First-principles data

Task: estimate the HSE06 result for Na2Si3O7 (P-421m).
Answer: calculated min. direct gap 6.63 eV

Task: estimate the r2SCAN+rVV10 result for Li₃BiO₄ (P2/c, monoclinic).
Answer: theoretical density 6.05 g/cm3, E_hull (compound itself excluded from the hull) -40 meV atom⁻¹ and cohesive energy per atom 4.07 eV/atom

Task: estimate the r2SCAN+rVV10 result for Nb₂KrF₁₂ (P-1, triclinic).
Answer: bulk elastic modulus 13 GPa

Q: What does r2SCAN give for a Sc₂WC₂(010) slab (C2/c, monoclinic)?
A: The γ_surf is 2.04 J/m2.